Crystal	Symmetry	System	Theory	Remark	Relative total energy (P4/nmm phase taken as zero) [meV per atom]
tungsten trioxide (WO₃)	#221	-	rSCAN	doubtful: it includes the strain energy of another functional's geometry	37.05
rhombohedral YOF	R-3m	started as C2/m	SevenNet-l3i5 (machine-learned potential)	-	-8.95
GaSb	Fm-3m	-	DFT (LDA)	doubtful: it includes the strain energy of another functional's geometry	-118.7
indium bismuthide (InBi)	#194	-	DFT-r2SCAN	doubtful: it includes the strain energy of another functional's geometry	56.28
WS3	P6/mmm	-	DFT-PBE	doubtful: it includes the strain energy of another functional's geometry	40.79